Relaxed structures from a DFT study of interstitial Si in Ga3AlAs4 (P-43m)

They can include metastable forms and reference structures, such as a clean host or a free molecule. Learned potentials proposed many of the starting structures, and made any amorphous part.

A periodic cell (Al12As48Ga36Si, charge -2), relaxed in r2SCAN with forces of up to 0.10 eV/Å left:
97
Lattice="5.6712 11.3425 5.6712 5.6712 5.6712 -11.3425 -5.6712 11.3425 -5.6712" pbc="T T T"
As 1.385 18.467 -15.624
Ga 2.825 11.36 -14.159
Ga 0.005 14.194 -14.174
As 1.429 15.695 -12.852
As 4.241 12.799 -12.762
As 4.242 18.459 -12.762
As 4.234 24.11 -12.745
Ga 2.825 14.309 -11.443
Al -0.009 11.347 -11.299
Al 5.632 11.374 -11.33
Ga -2.83 14.173 -11.339
Al 0.02 17.003 -11.344
Ga 2.806 19.85 -11.332
Al 5.653 22.708 -11.311
As 1.423 12.927 -10.071
As 4.267 15.637 -9.96
As 4.246 9.924 -9.932
As 7.069 12.779 -9.924
As -1.419 15.605 -9.925
As 1.424 18.416 -9.898
As 7.077 18.449 -9.927
As 4.233 21.276 -9.915
Ga 2.743 11.383 -8.664
Ga 5.642 8.502 -8.487
Ga -2.773 11.347 -8.484
Ga 8.46 11.355 -8.481
Ga -0.013 14.166 -8.509
Ga 5.655 14.209 -8.518
Ga 2.842 16.986 -8.502
Ga 5.658 19.856 -8.488
Ga 2.807 22.715 -8.522
Ga 0.128 19.786 -8.328
Si 0.765 10.409 -7.845
As 4.224 12.782 -7.166
As 4.26 7.033 -7.082
As 7.034 9.933 -7.063
As 1.398 15.597 -7.08
As 7.095 15.603 -7.123
As 4.243 18.421 -7.083
As 7.077 21.279 -7.07
As 4.259 24.103 -7.092
As -1.441 12.823 -7.018
As 1.463 21.316 -7.022
As 2.374 10.415 -6.094
Ga -2.809 8.508 -5.684
Al 0.075 11.326 -5.712
Al 5.49 11.264 -5.679
Ga -2.893 14.243 -5.692
Ga 2.813 14.15 -5.673
Ga 8.462 14.163 -5.665
Al 5.665 16.971 -5.697
Ga 2.821 19.842 -5.665
Ga 8.503 19.84 -5.665
Al -0.023 16.974 -5.625
Ga 3.02 8.309 -5.408
As -1.381 9.94 -4.297
As 7.005 12.724 -4.304
As 4.233 15.588 -4.265
As 9.917 15.581 -4.274
As 7.103 18.346 -4.308
As 4.21 21.216 -4.29
As 1.383 7.005 -4.208
As 1.373 12.812 -4.194
As -1.472 15.613 -4.212
As 1.4 18.42 -4.248
As 4.426 9.805 -4.012
Ga 0.004 8.514 -2.852
Ga 2.846 11.313 -2.852
Ga -2.806 11.399 -2.919
Ga 5.665 19.722 -2.907
Ga 0.008 2.844 -2.828
Ga 2.83 5.642 -2.805
Ga -0.005 14.236 -2.796
Ga 5.653 14.161 -2.846
Ga 2.818 16.994 -2.824
Ga 8.508 16.974 -2.836
Ga -0.001 19.847 -2.821
As 1.357 4.309 -1.403
As 4.255 7.053 -1.366
As 1.412 9.929 -1.419
As 4.241 12.763 -1.402
As 1.395 15.635 -1.373
As 7.077 15.573 -1.423
As 4.246 18.386 -1.422
As 1.428 21.274 -1.421
Ga 2.827 8.505 0.005
Al -0.002 11.369 -0.018
Al 5.672 11.365 0.028
Ga 2.829 14.191 0.008
Al 5.655 16.975 -0.001
Al 0 22.678 -0.007
As 4.253 9.928 1.421
As 7.107 12.764 1.443
As 4.235 15.598 1.437
As 1.418 18.453 1.417
Ga 2.841 11.358 2.831
As 4.26 12.766 4.249

A periodic cell (Al6As24Ga18Si, charge -2), relaxed in r2SCAN with forces of up to 0.28 eV/Å left:
49
Lattice="-5.6712 -5.6712 5.6712 -5.6712 5.6712 5.6712 -5.6712 0 -11.3425" pbc="T T T"
As -7.092 1.429 -7.096
Ga -8.604 -2.627 -5.78
Al -11.209 -5.557 -5.678
Al -5.748 -0.017 -5.643
Ga -8.481 2.822 -5.627
Si -10.459 -3.534 -4.642
As -4.204 1.301 -4.284
As -9.948 1.415 -4.268
As -7.168 -1.397 -4.202
As -12.768 -1.344 -4.222
Ga -2.802 -0.056 -2.876
Ga -11.363 2.871 -2.922
Ga -5.748 -2.84 -2.79
Ga -8.615 -0.011 -2.762
Ga -11.308 -2.696 -2.659
Ga -5.504 2.591 -2.704
As -12.821 1.569 -1.518
As -4.276 -1.41 -1.432
As -7.128 -4.254 -1.314
As -7.126 1.355 -1.345
As -10.008 4.157 -1.312
As -10.09 -1.219 -1.187
Ga -8.601 -2.776 0.021
Al -5.682 -0.032 0.019
Ga -8.576 2.755 0.078
Al -11.818 0.155 0.243
As -14.439 0.459 1.033
As -1.349 -1.324 1.327
As -4.228 1.456 1.296
As -7.129 -1.405 1.431
As -7.072 4.182 1.411
As -10.054 1.391 1.484
As -12.586 -1.753 1.605
Ga -2.789 0.108 2.692
Ga -5.686 -2.8 2.82
Ga -8.568 0 2.842
Ga -5.6 2.801 2.798
Ga -13.969 -0.363 3.136
As -4.254 -1.223 4.057
As -7.077 -4.296 4.179
As -7.104 1.436 4.211
As -4.241 4.236 4.234
As -9.911 -1.435 4.287
Ga -8.407 -2.811 5.638
Al -5.688 0.012 5.634
Ga -8.479 2.883 5.644
Al -11.345 0.003 5.708
As -9.936 1.473 7.064
Ga -8.543 0.061 8.483

A periodic cell (Al6As24Ga18Si, charge -2), relaxed in r2SCAN with forces of up to 0.29 eV/Å left:
49
Lattice="-5.6712 -5.6712 5.6712 -5.6712 5.6712 5.6712 -5.6712 0 -11.3425" pbc="T T T"
Ga -8.538 -0.038 -8.461
As -7.073 1.338 -7.046
As -9.942 4.126 -7.008
As -9.949 -1.36 -6.936
Al -5.634 -0.083 -5.683
Ga -8.508 -2.865 -5.617
Ga -8.516 2.73 -5.615
Al -11.36 5.582 -5.64
As -9.884 -4.378 -4.262
As -7.079 -1.434 -4.231
As -9.969 1.353 -4.196
As -12.767 4.215 -4.169
As -12.686 -1.59 -4.136
Ga -2.786 -0.019 -2.904
Ga -5.584 2.701 -2.898
Ga -11.253 -2.993 -2.792
Ga -5.644 -2.822 -2.82
Ga -8.516 -0.045 -2.806
Ga -11.345 2.776 -2.778
Ga -14.144 -0.134 -2.635
As -4.146 -1.411 -1.463
As -9.89 -1.495 -1.394
As -7.036 1.346 -1.43
As -9.878 4.194 -1.427
As -12.732 1.372 -1.314
Ga -8.388 -2.873 -0.005
Al -11.305 -0.065 0.041
Al -5.637 -0.107 0.01
Ga -8.422 2.803 -0.007
As -5.122 -3.389 0.938
As -9.855 -4.323 1.319
As -12.719 -1.532 1.419
As -9.939 1.449 1.403
As -4.206 1.354 1.378
As -6.996 4.261 1.374
As -7.193 -1.302 1.493
Ga -5.607 2.788 2.739
Ga -14.12 -0.079 2.805
Ga -8.598 0.065 2.883
Ga -5.781 -2.683 3.053
As -9.939 -1.525 4.205
As -12.705 1.33 4.196
As -7.026 1.454 4.154
As -7.07 -4.323 4.286
Ga -8.466 -2.872 5.678
Al -11.203 -0.004 5.692
Ga -8.427 2.763 5.733
Al -5.843 0.012 5.767
Si -8.983 0.562 6.593

A periodic cell (Al12As48Ga36Si, charge -1, atomic moments summing to 0.4 μB), relaxed in r2SCAN:
97
Lattice="5.6712 11.3425 5.6712 5.6712 5.6712 -11.3425 -5.6712 11.3425 -5.6712" pbc="T T T"
Al -0.009 16.988 -16.977
As 1.422 18.42 -15.585
Ga -0.057 14.24 -14.183
Ga 2.82 16.99 -14.163
Ga 2.779 11.416 -14.137
As 4.247 18.416 -12.764
As 4.227 12.818 -12.696
As 1.394 15.605 -12.742
As 4.268 24.097 -12.736
Al 0.003 11.37 -11.375
Ga 2.848 8.505 -11.342
Ga 2.822 14.222 -11.297
Al -0.011 17.016 -11.335
Al 5.641 16.975 -11.342
Ga 2.846 19.849 -11.34
As 4.267 9.932 -9.941
As 1.409 12.767 -9.929
As 7.073 12.751 -9.939
As -1.432 15.605 -9.918
As 4.231 15.617 -9.887
As 1.415 18.433 -9.928
As 7.037 18.359 -9.917
As 4.269 21.273 -9.93
As 7.025 24.167 -9.92
Ga 2.776 5.699 -8.47
Ga 5.674 8.505 -8.509
Ga -2.819 11.331 -8.507
Ga 2.845 11.349 -8.521
Ga -0.006 14.178 -8.506
Ga 5.672 14.174 -8.509
Ga 2.833 17.034 -8.478
Ga 8.495 16.98 -8.51
Ga 5.675 19.838 -8.514
Ga 2.848 22.689 -8.508
As 4.255 7.094 -7.085
As 1.436 9.928 -7.124
As 7.095 9.93 -7.091
As -1.39 12.739 -7.079
As 4.26 12.76 -7.093
As 1.409 15.602 -7.083
As 7.084 15.585 -7.083
As 4.263 18.44 -7.068
As 1.418 21.271 -7.099
As 7.091 21.262 -7.095
As 4.245 24.13 -7.093
As 9.902 18.363 -7.049
Ga 2.815 2.848 -5.66
Al -0.06 5.742 -5.677
Ga 2.865 8.54 -5.678
Al 0.019 11.302 -5.686
Al 5.691 11.356 -5.674
Ga 2.838 14.175 -5.671
Ga 8.516 14.181 -5.657
Al 0.005 17.025 -5.663
Al 5.672 17.002 -5.661
Ga 2.836 19.86 -5.671
Ga -2.727 14.131 -5.578
As 1.453 7.127 -4.29
As -1.421 9.918 -4.253
As 4.282 9.944 -4.274
As 1.413 12.737 -4.278
As 1.428 18.439 -4.25
As 7.074 18.45 -4.27
As 4.25 21.328 -4.314
As 7.093 12.769 -4.25
As -1.393 15.624 -4.231
As 4.246 15.596 -4.245
As 9.86 15.649 -4.225
As -0.585 4.757 -3.363
Ga 2.84 11.314 -2.854
Ga -0.035 14.143 -2.884
Ga 5.661 19.924 -2.916
Ga 2.81 5.654 -2.814
Ga 0.002 8.487 -2.836
Ga 5.672 8.509 -2.842
Ga 5.662 14.176 -2.82
Ga 2.827 17.002 -2.804
Ga 0.003 19.842 -2.824
Ga 0.164 2.649 -2.637
As 1.345 15.514 -1.507
As 4.294 18.514 -1.502
As 4.259 7.092 -1.423
As 1.412 9.919 -1.422
As 4.252 12.712 -1.441
As 7.035 15.612 -1.377
As 1.416 21.275 -1.411
As 1.576 4.164 -1.277
Ga 2.744 14.032 -0.057
Al 0.023 5.634 -0.046
Ga 2.833 8.495 0
Al 5.665 11.32 -0.004
Al 0.047 16.976 -0.019
Ga 2.846 19.834 -0.018
Si 3.443 16.114 0.64
As 4.254 9.91 1.416
As 7.101 12.716 1.405
Ga 2.84 5.683 2.84

A periodic cell (Al12As48Ga36Si, charge -1, atomic moments summing to 0.5 μB), relaxed in r2SCAN with forces of up to 0.13 eV/Å left:
97
Lattice="5.6712 11.3425 5.6712 5.6712 5.6712 -11.3425 -5.6712 11.3425 -5.6712" pbc="T T T"
As 1.367 18.457 -15.622
Ga 2.829 11.369 -14.17
Ga 2.851 22.679 -14.155
As 1.373 15.588 -12.762
As 4.257 24.098 -12.732
As 4.66 19.365 -11.818
Ga 2.843 8.53 -11.34
Al 0.001 11.363 -11.317
Ga 2.84 14.207 -11.346
Al -0.024 17.022 -11.343
Al 5.62 22.606 -11.324
Ga 2.582 20.076 -11.047
As 4.262 15.649 -9.956
As 4.258 9.949 -9.928
As 1.423 12.79 -9.921
As -1.417 15.644 -9.874
As 1.319 18.427 -9.851
As 7.125 18.44 -9.873
As 7.053 24.074 -9.947
As 4.148 21.465 -9.712
Ga 5.72 14.217 -8.57
Ga 2.825 5.684 -8.501
Ga 0.017 8.526 -8.509
Ga 5.653 8.518 -8.492
Ga -2.841 11.355 -8.485
Ga 2.851 11.368 -8.514
Ga 0.009 14.196 -8.483
Ga 2.851 17.045 -8.509
Ga 5.646 19.896 -8.507
Ga 5.645 25.502 -8.504
Ga 2.768 22.837 -8.333
As 4.328 12.793 -7.166
As 4.24 7.104 -7.08
As 1.429 9.95 -7.098
As 7.032 9.977 -7.073
As -1.407 12.77 -7.069
As 1.453 15.613 -7.092
As 7.103 15.614 -7.095
As 4.259 18.459 -7.079
As 9.942 18.454 -7.063
As 7.085 21.296 -7.074
As 1.38 21.295 -7.038
As 4.246 24.187 -6.981
Ga 2.947 14.186 -5.771
Al 0.006 5.69 -5.653
Ga 2.832 8.529 -5.657
Al 0.005 11.332 -5.656
Al 5.649 11.389 -5.664
Ga -2.827 14.188 -5.652
Ga 8.491 14.177 -5.659
Al 5.69 17.029 -5.683
Al 11.332 17.009 -5.671
Ga 2.827 19.863 -5.656
Ga 2.827 2.903 -5.596
Al 0.03 16.987 -5.647
As -1.47 9.837 -4.36
As 1.566 12.773 -4.402
As 4.281 15.613 -4.289
As 7.095 18.451 -4.266
As 1.416 7.115 -4.239
As 4.262 9.944 -4.244
As 7.061 12.794 -4.224
As -1.398 15.586 -4.234
As 9.913 15.603 -4.248
As 1.424 18.434 -4.247
As 4.25 21.286 -4.242
Ga 0.128 14.117 -2.96
Ga -2.95 11.25 -2.949
Ga 2.866 17 -2.861
Ga 0.002 2.859 -2.813
Ga 2.833 5.71 -2.8
Ga 5.627 8.52 -2.776
Ga -0.01 8.554 -2.839
Ga 2.84 11.361 -2.839
Ga 5.653 14.209 -2.819
Ga -0.001 19.842 -2.824
Si -0.964 12.132 -2.154
As 1.44 15.609 -1.456
As 4.287 18.399 -1.469
As 1.423 4.275 -1.401
As -1.412 7.116 -1.414
As 4.279 7.067 -1.367
As 1.469 9.912 -1.393
As 4.253 12.781 -1.398
As 7.084 15.619 -1.398
As 1.413 21.261 -1.412
Ga 2.828 19.751 -0.068
Al 0.007 5.695 0.003
Ga 2.88 8.492 0.004
Al 0.05 11.377 -0.009
Al 5.644 11.359 0.043
Ga 2.831 14.197 0.016
As 1.452 7.09 1.406
As 4.25 9.932 1.45
As 7.079 12.782 1.44
As 4.254 15.622 1.431
Ga 2.867 11.37 2.869

A periodic cell (Al12As48Ga36Si, charge -1, atomic moments summing to 0.4 μB), relaxed in r2SCAN:
97
Lattice="5.6712 11.3425 5.6712 5.6712 5.6712 -11.3425 -5.6712 11.3425 -5.6712" pbc="T T T"
As 1.367 18.449 -15.624
Ga 2.722 16.927 -14.288
Ga 2.831 11.366 -14.169
Ga 2.851 22.674 -14.156
As 1.37 15.586 -12.764
As 4.255 24.094 -12.736
As 4.655 19.35 -11.809
Ga 2.846 8.53 -11.337
Al 0.004 11.367 -11.318
Ga 2.836 14.208 -11.349
Al -0.021 17.026 -11.343
Al 5.62 22.615 -11.323
Ga 2.581 20.085 -11.044
As 4.269 15.645 -9.965
As 4.263 9.949 -9.928
As 1.424 12.787 -9.915
As -1.416 15.645 -9.877
As 7.12 18.439 -9.873
As 7.059 24.073 -9.943
As 1.324 18.426 -9.847
As 4.152 21.471 -9.708
Ga 5.718 14.22 -8.566
Ga 2.83 5.681 -8.503
Ga 0.018 8.527 -8.509
Ga 5.653 8.515 -8.498
Ga -2.839 11.353 -8.486
Ga 2.85 11.364 -8.511
Ga 0.005 14.197 -8.487
Ga 2.85 17.036 -8.514
Ga 5.646 19.902 -8.506
Ga 5.645 25.503 -8.506
Ga 2.769 22.837 -8.326
As 4.326 12.788 -7.166
As 4.239 7.102 -7.081
As 1.428 9.948 -7.09
As 7.029 9.971 -7.078
As -1.412 12.769 -7.071
As 1.446 15.61 -7.089
As 7.104 15.615 -7.089
As 4.253 18.457 -7.086
As 9.939 18.451 -7.068
As 7.088 21.293 -7.069
As 1.377 21.292 -7.034
As 4.246 24.19 -6.979
Ga 2.947 14.192 -5.772
Al 0.003 5.693 -5.656
Ga 2.834 8.529 -5.657
Al 0.002 11.339 -5.655
Al 5.652 11.389 -5.664
Ga -2.834 14.187 -5.656
Ga 8.493 14.177 -5.66
Al 5.686 17.036 -5.685
Al 11.328 17.015 -5.675
Ga 2.829 19.864 -5.658
Ga 2.826 2.905 -5.596
Al 0.027 16.995 -5.649
As -1.464 9.843 -4.355
As 1.568 12.772 -4.4
As 4.28 15.615 -4.288
As 9.916 15.6 -4.252
As 7.098 18.448 -4.261
As 1.415 7.114 -4.237
As 4.263 9.944 -4.245
As 7.064 12.792 -4.219
As -1.401 15.584 -4.241
As 1.429 18.431 -4.24
As 4.254 21.286 -4.244
Ga 0.123 14.122 -2.971
Ga 2.867 16.999 -2.853
Ga -0.001 2.86 -2.816
Ga 2.832 5.711 -2.803
Ga 5.625 8.523 -2.776
Ga -0.01 8.556 -2.84
Ga 2.838 11.358 -2.838
Ga 5.654 14.214 -2.82
Ga 0.001 19.842 -2.822
Si -0.964 12.131 -2.158
As 1.431 15.605 -1.456
As 4.284 18.407 -1.463
As 1.419 4.275 -1.402
As -1.414 7.117 -1.416
As 4.276 7.068 -1.368
As 1.475 9.901 -1.392
As 4.25 12.78 -1.402
As 7.087 15.62 -1.396
As 1.413 21.263 -1.41
Ga 2.827 19.765 -0.064
Al 0.006 5.7 0.003
Ga 2.882 8.491 0.011
Al 0.059 11.373 -0.021
Al 5.644 11.363 0.041
Ga 2.824 14.197 0.012
As 1.452 7.086 1.413
As 7.081 12.779 1.443
As 4.255 15.618 1.427
As 4.258 9.929 1.452
Ga 2.866 11.37 2.865

A periodic cell (Al6As24Ga18Si, charge -1, atomic moments summing to 0.4 μB), relaxed in r2SCAN with forces of up to 0.24 eV/Å left:
49
Lattice="-5.6712 -5.6712 5.6712 -5.6712 5.6712 5.6712 -5.6712 0 -11.3425" pbc="T T T"
Ga -8.422 -0.147 -8.378
As -9.835 4.191 -7.09
As -9.862 -1.527 -7.003
As -7.025 1.335 -7.028
Ga -8.468 2.776 -5.67
Ga -8.422 -2.896 -5.608
Al -11.279 -0.053 -5.646
Al -5.593 -0.032 -5.603
Al -11.217 5.591 -5.635
As -9.855 -4.288 -4.209
As -12.632 -1.463 -4.171
As -7.032 -1.447 -4.202
As -9.866 1.351 -4.238
As -12.671 4.208 -4.214
Ga -11.278 -2.907 -2.76
Ga -8.502 -0.078 -2.78
Ga -2.799 -0.053 -2.758
Ga -14.086 -0.044 -2.806
Ga -5.675 2.744 -2.84
Ga -11.256 2.786 -2.811
As -4.214 -1.45 -1.351
As -7.083 1.333 -1.393
As -12.681 1.384 -1.383
As -9.87 4.287 -1.441
As -7.069 -4.218 -1.343
As -9.923 -1.443 -1.349
Ga -8.415 2.922 -0.06
Ga -8.484 -2.817 0.048
Al -11.278 0.001 0.083
Al -5.576 0.01 0.058
As -9.796 1.536 1.328
As -12.756 -1.47 1.404
As -6.973 -1.468 1.429
As -9.845 -4.277 1.478
As -7.049 4.272 1.466
As -4.106 1.261 1.569
Ga -8.259 0.143 2.717
Ga -5.568 2.804 2.802
Ga -5.582 -2.915 2.862
Ga -14.088 0.003 2.858
Ga -11.268 2.796 2.865
As -10.337 -0.661 3.469
As -6.943 -4.377 4.28
As -6.964 1.446 4.29
Si -10.353 -2.36 5.133
Al -11.295 -0.035 5.685
Ga -8.434 2.812 5.703
Ga -8.253 -2.988 5.783
As -9.834 1.357 7.094

A periodic cell (Al12As48Ga36Si, charge -1, atomic moments summing to 0.5 μB), relaxed in r2SCAN with forces of up to 0.12 eV/Å left:
97
Lattice="5.6712 11.3425 5.6712 5.6712 5.6712 -11.3425 -5.6712 11.3425 -5.6712" pbc="T T T"
Al 0.011 17.025 -16.999
Ga 0.05 14.179 -14.221
As 1.432 15.618 -12.781
As 4.267 24.099 -12.728
Ga 2.839 14.189 -11.372
Al 0.008 17.026 -11.357
Ga 2.962 8.418 -11.275
Al 5.678 17.049 -11.328
Ga 2.829 19.875 -11.335
Al 5.726 22.721 -11.278
As 1.418 12.741 -9.974
As 4.309 9.948 -9.927
As -1.415 15.611 -9.948
As 4.243 15.612 -9.937
As 1.406 18.435 -9.936
As 7.09 18.459 -9.901
As 4.258 21.253 -9.92
Ga 2.859 5.637 -8.461
Ga 5.701 8.531 -8.506
Ga 2.854 11.36 -8.537
Ga 8.512 11.367 -8.491
Ga -0.025 14.14 -8.548
Ga 5.675 14.211 -8.513
Ga 2.739 16.941 -8.511
Ga 2.856 22.708 -8.51
Ga 5.568 19.737 -8.445
As 6.718 22.265 -8.026
As 4.276 7.107 -7.096
As 7.091 9.947 -7.082
As 1.432 9.953 -7.115
As -1.438 12.762 -7.104
As 4.26 12.783 -7.1
As 1.346 15.544 -7.092
As 7.093 15.625 -7.086
As 4.121 18.313 -7.087
As 1.424 21.291 -7.092
As 4.242 24.158 -7.086
Si 6.669 20.596 -6.476
Ga -2.76 8.698 -5.843
Al 0.037 5.727 -5.719
Ga 2.859 8.542 -5.694
Al 0.034 11.392 -5.699
Al 5.681 11.375 -5.678
Ga -2.817 14.201 -5.676
Ga 2.844 14.204 -5.679
Ga 8.517 14.202 -5.671
Al -0.007 17.021 -5.675
Al 5.679 17.043 -5.663
Ga 2.829 19.855 -5.667
Al 5.61 22.657 -5.672
As 1.444 7.128 -4.273
As -1.367 9.987 -4.285
As 4.267 9.959 -4.262
As -4.234 12.78 -4.259
As 1.433 12.796 -4.256
As 7.095 12.783 -4.255
As 4.261 15.618 -4.258
As 1.402 18.439 -4.253
As -1.415 15.62 -4.243
As 9.937 15.614 -4.25
As 7.15 18.363 -4.199
As 4.184 21.308 -4.213
Ga -2.554 5.997 -3.104
Ga 2.859 5.699 -2.855
Ga 0.081 8.6 -2.853
Ga 5.708 19.871 -2.899
Ga 2.773 22.732 -2.853
Ga 0.024 2.87 -2.845
Ga 5.683 8.531 -2.843
Ga -2.807 11.366 -2.846
Ga 2.866 11.395 -2.84
Ga 0.012 14.205 -2.823
Ga 5.676 14.201 -2.837
Ga 2.846 17.042 -2.836
Ga -0.014 19.849 -2.828
As 4.289 18.485 -1.463
As 1.37 21.354 -1.477
As 1.443 4.283 -1.43
As 4.264 7.114 -1.422
As -1.298 7.193 -1.425
As 1.459 9.998 -1.409
As -1.411 12.786 -1.411
As 4.262 12.799 -1.403
As 1.425 15.635 -1.406
As 7.086 15.614 -1.416
Al 0.037 5.696 -0.011
Ga 2.85 8.537 -0.003
Al 5.676 11.362 -0.006
Ga 2.831 14.219 0.016
Ga 8.486 14.212 -0.022
As 1.531 18.669 1.199
As 1.433 7.118 1.42
As 4.264 9.945 1.417
As 7.079 12.805 1.388
As 4.337 15.635 1.356
Ga 2.848 11.365 2.839
As 4.319 12.751 4.235

A periodic cell (Al6As24Ga18Si), relaxed in r2SCAN with forces of up to 0.11 eV/Å left:
49
Lattice="-5.6712 -5.6712 5.6712 -5.6712 5.6712 5.6712 -5.6712 0 -11.3425" pbc="T T T"
As -7.157 -1.414 -9.822
Ga -8.585 -0.141 -8.279
As -7.134 1.428 -7.02
As -10.012 -1.543 -6.9
As -10.146 4.427 -6.831
Al -5.687 0.01 -5.664
Ga -8.625 2.876 -5.689
Ga -8.486 -2.844 -5.514
Al -11.413 -0.054 -5.535
As -7.058 -1.389 -4.186
As -9.948 1.409 -4.213
As -9.922 -4.206 -4.107
As -12.69 -1.3 -3.805
Ga -2.858 -0.163 -3.092
Ga -5.628 -2.799 -2.78
Ga -8.477 0.026 -2.806
Ga -11.352 2.841 -2.809
Ga -11.186 -2.777 -2.567
Ga -14.292 0.046 -2.572
As -7.016 1.443 -1.463
As -4.164 -1.38 -1.409
As -9.928 4.274 -1.419
As -12.767 1.487 -1.321
As -9.802 -1.323 -1.243
Ga -8.489 2.814 -0.094
Ga -8.386 -2.803 0.047
Al -5.542 0.107 -0.014
Al -11.344 0.053 0.063
As -9.9 -4.235 1.346
As -7.011 4.125 1.305
As -12.828 -1.392 1.365
As -6.961 -1.331 1.385
As -9.9 1.501 1.396
As -4.237 1.393 1.686
Ga -11.39 -2.818 2.693
Ga -5.555 -2.815 2.725
Ga -8.428 0.113 2.733
Ga -14.159 0.008 2.878
Ga -5.65 2.922 2.982
As -6.991 -4.451 3.771
As -10.022 -1.261 3.978
As -12.699 1.417 4.285
As -7.051 1.399 4.304
Ga -8.46 -2.836 4.742
Al -11.284 -0.005 5.689
Ga -8.452 2.832 5.686
Al -6.079 -5.256 5.956
Si -7.755 -3.416 6.802
As -9.817 1.387 7.077

A periodic cell (Al6As24Ga18Si, charge +4), relaxed in HSE06:
49
Lattice="-5.6712 -5.6712 5.6712 -5.6712 5.6712 5.6712 -5.6712 0 -11.3425" pbc="T T T"
Ga -8.434 0.061 -8.378
As -9.858 -1.424 -7.07
As -7.011 1.466 -7.044
Ga -8.431 -2.845 -5.688
Al -11.272 0.004 -5.652
Al -5.617 -0.003 -5.651
Ga -8.427 2.851 -5.604
As -9.865 -4.276 -4.271
As -7.064 -1.398 -4.262
As -9.852 1.406 -4.267
As -12.631 4.309 -4.292
As -12.672 -1.396 -4.21
Ga -2.771 -0.044 -2.967
Ga -11.286 -2.848 -2.829
Ga -14.091 0.044 -2.831
Ga -8.468 -0.017 -2.82
Ga -11.158 2.744 -2.735
As -15.511 -1.379 -1.382
As -9.871 -1.438 -1.43
As -4.236 -1.425 -1.427
As -12.697 1.422 -1.41
As -7.059 1.428 -1.44
As -9.866 4.291 -1.405
Ga -8.478 -2.86 -0.029
Si -16.848 0.008 0.007
Al -11.268 -0.015 -0.015
Al -5.768 0.007 0.016
Al -2.856 0.027 -0.015
Ga -8.473 2.822 -0.025
As -7.006 4.239 1.346
As -9.873 -4.244 1.425
As -12.665 -1.409 1.42
As -7.101 -1.447 1.425
As -9.856 1.41 1.4
As -4.238 1.45 1.452
Ga -5.514 -2.722 2.724
Ga -11.419 2.72 2.709
Ga -11.294 -2.851 2.835
Ga -14.1 -0.047 2.822
Ga -8.488 -0.006 2.828
Ga -5.735 2.957 2.942
As -9.875 -1.436 4.234
As -7.009 1.359 4.226
As -6.94 -4.286 4.289
As -12.724 1.399 4.255
Al -11.261 0.011 5.631
Ga -8.43 2.737 5.617
Ga -8.438 -2.7 5.714
As -9.854 1.408 7.086

A periodic cell (Al6As24Ga18Si, charge +3, net moment 1 μB), relaxed in HSE06:
49
Lattice="-5.6712 -5.6712 5.6712 -5.6712 5.6712 5.6712 -5.6712 0 -11.3425" pbc="T T T"
Ga -8.426 0.056 -8.389
As -9.855 -1.411 -7.074
As -7.004 1.467 -7.049
Ga -8.435 -2.845 -5.692
Al -11.27 0.012 -5.658
Al -5.62 -0.012 -5.657
Ga -8.432 2.847 -5.61
As -9.872 -4.266 -4.264
As -7.047 -1.43 -4.266
As -9.84 1.398 -4.257
As -12.623 4.281 -4.269
As -12.679 -1.385 -4.216
Ga -2.789 -0.019 -2.95
Ga -11.286 -2.832 -2.831
Ga -14.104 0.038 -2.823
Ga -8.443 -0.026 -2.831
Ga -11.177 2.755 -2.763
As -15.532 -1.378 -1.37
As -9.861 -1.431 -1.434
As -4.251 -1.448 -1.447
As -12.695 1.419 -1.412
As -7.05 1.432 -1.445
As -9.867 4.263 -1.4
Ga -8.468 -2.854 -0.029
Si -16.873 0.019 0.013
Al -11.274 -0.019 -0.019
Al -5.741 0.01 0.01
Al -2.85 0.006 -0.009
Ga -8.46 2.822 -0.016
As -9.886 -4.234 1.409
As -12.68 -1.406 1.421
As -7.074 -1.449 1.419
As -9.851 1.396 1.388
As -7.022 4.254 1.375
As -4.235 1.467 1.462
Ga -11.378 2.72 2.728
Ga -11.291 -2.836 2.833
Ga -5.521 -2.746 2.755
Ga -14.118 -0.046 2.832
Ga -8.468 -0.009 2.817
Ga -5.712 2.949 2.925
As -9.875 -1.411 4.232
As -12.728 1.398 4.245
As -7.012 1.371 4.226
As -6.951 -4.256 4.274
Al -11.282 0.009 5.641
Ga -8.439 2.733 5.632
Ga -8.444 -2.704 5.704
As -9.865 1.395 7.088

A periodic cell (Al6As24Ga18Si, charge +2), relaxed in HSE06:
49
Lattice="-5.6712 -5.6712 5.6712 -5.6712 5.6712 5.6712 -5.6712 0 -11.3425" pbc="T T T"
Ga -8.576 -0.195 -8.397
As -7.044 1.413 -7.12
As -9.96 -1.542 -6.993
Al -11.292 -0.004 -5.658
Al -5.577 -0.021 -5.701
Ga -8.475 2.839 -5.675
Ga -8.407 -2.865 -5.646
As -7.014 -1.401 -4.274
As -9.861 1.395 -4.259
As -9.851 -4.266 -4.229
As -12.721 -1.452 -4.235
As -12.711 4.23 -4.245
Si -12.797 -4.115 -4.128
Ga -2.808 -0.038 -2.864
Ga -14.151 -0.001 -2.806
Ga -8.388 0.035 -2.848
Ga -11.264 2.816 -2.832
Ga -11.08 -2.713 -2.7
As -15.543 -1.44 -1.425
As -4.19 -1.436 -1.425
As -12.696 1.405 -1.431
As -6.993 1.433 -1.404
As -9.856 4.225 -1.425
As -9.755 -1.3 -1.314
Ga -8.406 -2.845 0.022
Al -16.94 -0.028 -0.022
Al -11.297 0.037 0.032
Al -5.59 -0.024 -0.03
Ga -8.436 2.832 -0.003
As -9.865 -4.253 1.394
As -12.711 -1.421 1.391
As -7.005 -1.401 1.42
As -9.865 1.446 1.411
As -4.171 1.419 1.42
As -7.02 4.247 1.411
Ga -5.632 -2.873 2.803
Ga -11.303 -2.848 2.791
Ga -8.43 0.039 2.792
Ga -11.283 2.845 2.824
Ga -5.627 2.84 2.847
Ga -14.104 -0.041 2.864
As -9.962 -1.309 4.145
As -7.054 -4.273 4.229
As -12.705 1.43 4.232
As -7.024 1.401 4.262
Ga -8.579 -2.73 5.472
Al -11.32 0.031 5.676
Ga -8.459 2.818 5.654
As -9.858 1.397 7.082
